r2SCAN meta-GGA run on Ca3RhIn3Ge2(10-10) surface in P-62m, 6.3 Å thin film finished: surface energy per unit area = 1.0 J/m2
HSE06 hybrid DFT run on LiSr2RuO6(100) surface in I4/m, 5.4 Å thin film (remark: doubtful: it includes the strain energy of another functional's geometry) finished: surface energy per unit area = 0.5 J/m2